Simulation summary

The V<sub>Mo</sub> (q = 0) defect in WMoS<sub>3</sub>Se (P3m1) (24-atom supercell, elemental reference states) was studied in PET-OMat-S+D3(BJ) (machine-learned potential), where its ΔE<sub>f</sub> equals 5.5 eV.